Bi2SnSe4 [R-3m] by HSE06 with spin-orbit coupling → SOC-included electronic gap at the HSE06 level 0.07 eV, E_inv (HSE06, negative for inverted bands) -0.07 eV, HSE06 topologically non-trivial gap 0.07 eV